Simulation summary

amorphous InGaZnO4, O atom (neighbours Ga at 1.90 Å (which has 4 O), In at 2.13 Å (5 O), In at 2.14 Å (5 O); 2.67 Å from the defect) at an O vacancy (charge 0; the missing O was bonded to 1 In, 1 Ga and 1 Zn; nearest metals In at 1.8 Å, Zn at 1.9 Å, Ga at 2.3 Å, In at 2.9 Å and In at 3.5 Å), 1 eV smearing, energy calibration from the experimental ZnO peak position; LAK with a full core hole on r2SCAN geometries (remark: such values missed their lab check; a learned potential made the glass); photon energy at which the O K-edge absorption cross section first reaches 0.25 Mb 531.47 eV; O K-edge XAS intensity-weighted average energy (IWAE, 528–548 eV) 538.53 eV; O K-edge XAS peak position (1st of 3 peaks) 532.7 eV; O K-edge photoabsorption peak location (no. 2 of 3) 536.5 eV; position of the 3rd of 3 oxygen K-edge X-ray absorption peaks 542.9 eV
amorphous In-Ga-Zn-O (In:Ga:Zn = 4:1:1), O atom (of a hydroxyl; neighbours In at 2.22 Å (which has 6 O), In at 2.28 Å (5 O), In at 2.30 Å (5 O); H at 1.007 Å; 1.01 Å from the defect) at interstitial H (charge +1; as a hydroxyl; nearest metals In at 2.7 Å, Ga at 2.7 Å, In at 2.7 Å, In at 2.8 Å and In at 2.9 Å), 1 eV smearing, energy calibration from the experimental ZnO peak position; r2SCAN with half a core hole (remark: such values missed their lab check; a learned potential made the glass); photon energy at which the O K-edge absorption cross section first reaches 0.25 Mb 533.06 eV; O K-edge XAS intensity-weighted average energy (IWAE, 528–548 eV) 539.93 eV; O K-edge XAS peak position (1st of 2 peaks) 534.5 eV; O K-edge photoabsorption peak location (no. 2 of 2) 541.2 eV
amorphous In-Ga-Zn oxide (In:Ga:Zn = 10:1:1), O atom (neighbours In at 2.08 Å (which has 5 O), In at 2.19 Å (5 O), In at 2.21 Å (5 O), In at 2.27 Å (5 O)), defect-free, quenched sample 1, 1 eV broadening, energy scale calibrated to ZnO's measured peak; r2SCAN with half a core hole (remark: such values missed their lab check; a learned potential made the glass); photon energy at which the O K-edge absorption cross section first reaches 0.25 Mb 531.22 eV; O K-edge XAS intensity-weighted average energy (IWAE, 528–548 eV) 538.43 eV; O K-edge XAS peak position (1st of 2 peaks) 533.0 eV; O K-edge photoabsorption peak location (no. 2 of 2) 539.6 eV